amorphous InGaZnO4, O atom (bonded to 1 In and 2 Ga; 3.55 Å from the defect) at an O vacancy with one H 2.7 Å away (charge -1; as H on metal; the missing O was bonded to 1 In and 2 Zn; the metals nearest to the vacant site are Zn at 1.2 Å, Zn at 1.8 Å, In at 2.3 Å, Ga at 2.9 Å and Ga at 2.9 Å) / HSE06 on r2SCAN geometries (remark: such values missed their lab check; a learned potential made the glass; metals trap two of the electrons, and in HSE06 such forms are almost never as stable as charge +1) / ¹⁷O quadrupolar coupling constant C_Q: 5.70 MHz
glassy GaF3, ligand transfer F* + Si(CH3)4 → CH3* + SiF(CH3)3, which hands CH3 to a top Ga atom (originally bonded to 5 F), 1.39 nm² cell / HSE06-D3(BJ)//r2SCAN+rVV10 (remark: r2SCAN+rVV10 missed its lab check on barriers; one site of one small amorphous model) / activation energy E_a, referenced to the adsorbed state: 1.07 eV / transition state energy with respect to the separated reactants: 0.49 eV / E_TS − E_products(ads): 1.37 eV
trinickel silicide (Pm-3m, #221), Al diffusing by the vacancy mechanism, on Ni's site, paired with a vacancy of Ni / r2SCAN (remark: this method missed its lab check; an upper bound) / Q at fixed vacancy concentration: 1.02 eV
gallium nitride, substitutional K impurity at the Ga site, charge +1, spin 3/2, about Cs symmetry, nucleus: N with 3 Ga at 1.94 to 1.96 Å and 1 K at 2.36 Å, with the most spin, mean of 3 alike / HSE06 (remark: a state with opposed spins is lower; the ground state is unsure) / p-orbital spin population in the atom's PAW sphere: 0.544 electrons
P substituting for W in amorphous W36Si14N50, mean over sites / r2SCAN (remark: a learned potential made the glass) / QTAIM charge of P: 0.15 e / P Bader volume: 15.2 Å^3 / P magmom: 0 μB / distance from P to its nearest neighbor: 1.87 Å
OH-terminated α-cristobalite SiO2(101), 4.9 single SiOH/nm², reaction O-SiH2(SiH3)* + O3 → O-SiH(SiH3)(OOOH)* (oxidant's insertion; following O-H* + Si3H8 → O-SiH2(SiH3)* + SiH4; the grafted Si is bonded to one O of the surface), 1.63 nm² cell / r2SCAN+rVV10 / zero-point vibrational energy (ZPVE) correction to the barrier height, measured from the adsorbed state: -0.07 eV / ΔZPE of the transition state relative to the separated reactants: -0.04 eV / ZPE contribution to the adsorption energy of the precursor state before reaction: 0.04 eV / change in the product's energy relative to the separated reactants on including ZPE: 0.19 eV
decomposition of surface-bound (CH3)3CNH2 to surface-bound CH3C(CH2)(CH3)NH2 and H on Ir(111) with 7.8 coadsorbed NH per nm², 1.03 nm² cell / rev-vdW-DF2 (remark: this method missed its lab check on clean surfaces' barriers; the layer has a lower arrangement that the search missed; the barrier may be too high, as the path starts above the reactants' lowest state; the layer rearranges into a higher form than its reference, and a lower one may exist) / activation barrier relative to the adsorbed reactant: 1.63 eV / E_TS relative to the gas-phase reactant: 1.00 eV
β-Si3N4(0001) with 6.0 NH2 and 6.0 NH per nm², etch step (*N)2(*NH)SiCl + HF(g) → (*N)(*NH)SiClF + *NH (HF breaking the Si-N back bond (to *N)), 1.50 nm² cell / RPBE//r2SCAN+rVV10 (remark: r2SCAN+rVV10 missed its lab check on barriers; a higher saddle may lie on the way; the saddle covers only a later part of the step) / forward barrier from the adsorbed state: 1.83 eV / TS energy relative to isolated reactants: 1.36 eV